Simulation summary

Formula & Symmetry & System & Functional & Remark & Result \\
\hline
rhombohedral Ti$_2$AlC (11$\bar{2}$0) surface & R3m & 4.5 Å thick & r²SCAN+D3(BJ)-ATM & - & electronic density of states near the Fermi level (within about 0.2 eV) 0.831 states/eV per atom \\
BeSiSb2 & I-42d & (110) surface, 6.1 Å film & TASK & doubtful & work function Φ 5.1 eV \\
tetragonal GeSiO$_4$ (001) surface & P$\bar{4}$2$_1$m & 11.2 Å thick & LDA & - & CBM depth below vacuum 5.6 eV \\
ZrNb2N3 & R32 & C substituting for N, 16.7% C & MS2 & - & electronic density of states near the Fermi level (within about 0.4 eV) 0.367 states/eV per atom \\